DFT results

Calculations on InNSc2 (space group P6_3/mmc, #194) (temperature: 750) with Boltzmann equation in the hybrid HSE06 (remark: without scattering by electrons; metallic, and in good metals electrons carry most of the heat; the lattice part leaves out scattering by electrons, so may be too high) yield a mean lattice thermal conductivity at 750 K by the Boltzmann equation in HSE06 of 3.85 W/(m K), a lattice thermal conductivity in its worst direction at 750 K by the Boltzmann equation in HSE06 of 2.87 W/(m K) and a ratio of the best direction's lattice thermal conductivity to the worst's at 750 K by the Boltzmann equation in HSE06 of 1.51.